{"formula": "AlGa2N3", "sg": "P63mc, No. 186", "xc": "GGA-PBE", "total energy with respect to the P3m1 configuration with 33% unlike-atom pairs [meV per atom]": 0.000}
{"formula": "ordered Sn0.25Si0.25Ge0.5", "sg": "R3m, No. 160", "xc": "GFN1-xTB (tight binding)", "total energy with respect to the P3m1 configuration with 33% unlike-atom pairs [meV per atom]": -12.88}
{"formula": "MgO3Zn2", "sg": "P63mc, No. 186", "xc": "GGA-PBE", "total energy with respect to the P3m1 configuration with 33% unlike-atom pairs [meV per atom]": 0.262}
{"formula": "Cd2SSe", "sg": "P3m1", "case": "P3m1 order with 50% unlike pairs", "xc": "GGA-PBEsol", "total energy with respect to the P3m1 configuration with 33% unlike-atom pairs [meV per atom]": 0.290}
{"formula": "S2SeZn3", "sg": "P63mc, No. 186", "xc": "GGA-PBEsol", "total energy with respect to the P3m1 configuration with 33% unlike-atom pairs [meV per atom]": 0.021}
{"formula": "ordered In0.5Al0.5Sb", "sg": "R3m, No. 160", "xc": "PBE+D3(BJ)", "remark": "doubtful: it includes the strain energy of another functional's geometry", "total energy with respect to the P3m1 configuration with 33% unlike-atom pairs [meV per atom]": -0.897}
{"formula": "BiNaSeTe", "sg": "P3m1, No. 156", "case": "P3m1 atomic arrangement with 50% mixed pairs", "xc": "DFT-LDA", "remark": "doubtful: it includes the strain energy of another functional's geometry", "total energy with respect to the P3m1 configuration with 33% unlike-atom pairs [meV per atom]": 10.93}
{"formula": "ordered Mg0.5Zn0.5O", "sg": "P3m1, No. 156", "case": "P3m1 atomic arrangement with 50% mixed pairs", "xc": "SCAN", "remark": "doubtful: it includes the strain energy of another functional's geometry", "total energy with respect to the P3m1 configuration with 33% unlike-atom pairs [meV per atom]": -2.407}
{"formula": "Cd2MgSe3", "sg": "P63mc, No. 186", "xc": "GGA-PBE", "total energy with respect to the P3m1 configuration with 33% unlike-atom pairs [meV per atom]": 0.129}
{"formula": "Cd2ZnTe3", "sg": "P3m1", "case": "P3m1 order with 17% unlike pairs", "xc": "MACE-MPA-0 (machine-learned potential)", "total energy with respect to the P3m1 configuration with 33% unlike-atom pairs [meV per atom]": -0.742}
{"formula": "Cd3SeTe2", "sg": "P63mc, No. 186", "xc": "DFT-LDA", "total energy with respect to the P3m1 configuration with 33% unlike-atom pairs [meV per atom]": 0.014}
{"formula": "ordered Ga0.5Al0.5N", "sg": "P3m1, No. 156", "case": "P3m1 atomic arrangement with 50% mixed pairs", "xc": "r²SCAN", "remark": "doubtful: it includes the strain energy of another functional's geometry", "total energy with respect to the P3m1 configuration with 33% unlike-atom pairs [meV per atom]": -0.261}
{"formula": "InGaAlP3", "sg": "P3m1", "case": "P3m1 order with 17% unlike pairs", "xc": "GFN1-xTB (tight binding)", "total energy with respect to the P3m1 configuration with 33% unlike-atom pairs [meV per atom]": 12.15}
{"formula": "As3GaIn2", "sg": "P3m1, No. 156", "case": "P3m1 atomic arrangement with 17% mixed pairs", "xc": "GGA-PBEsol", "remark": "doubtful: it includes the strain energy of another functional's geometry", "total energy with respect to the P3m1 configuration with 33% unlike-atom pairs [meV per atom]": -0.087}
{"formula": "AsIn3P2", "sg": "P3m1, No. 156", "case": "P3m1 atomic arrangement with 17% mixed pairs", "xc": "GGA-PBE", "remark": "doubtful: it includes the strain energy of another functional's geometry", "total energy with respect to the P3m1 configuration with 33% unlike-atom pairs [meV per atom]": -0.729}
{"formula": "CdSe3Zn2", "sg": "P63mc, No. 186", "xc": "r²SCAN", "total energy with respect to the P3m1 configuration with 33% unlike-atom pairs [meV per atom]": 0.009}
{"formula": "GaAlAs2", "sg": "P3m1", "case": "P3m1 order with 17% unlike pairs", "xc": "MACE-MPA-0 (machine-learned potential)", "total energy with respect to the P3m1 configuration with 33% unlike-atom pairs [meV per atom]": 0.132}
{"formula": "Cd3Se2Te", "sg": "P63mc", "xc": "WC", "remark": "doubtful: it includes the strain energy of another functional's geometry", "total energy with respect to the P3m1 configuration with 33% unlike-atom pairs [meV per atom]": 0.059}
{"formula": "As2Ga3P", "sg": "P63mc, No. 186", "xc": "PET-OMAD-S (machine-learned potential)", "total energy with respect to the P3m1 configuration with 33% unlike-atom pairs [meV per atom]": -0.149}
{"formula": "HgMgTe3Zn", "sg": "Pm, No. 6", "xc": "GGA-PBEsol", "total energy with respect to the P3m1 configuration with 33% unlike-atom pairs [meV per atom]": 1.175}
{"formula": "ordered Cd0.5Hg0.5S", "sg": "P3m1, No. 156", "case": "P3m1 atomic arrangement with 50% mixed pairs", "xc": "RPBE", "total energy with respect to the P3m1 configuration with 33% unlike-atom pairs [meV per atom]": 0.581}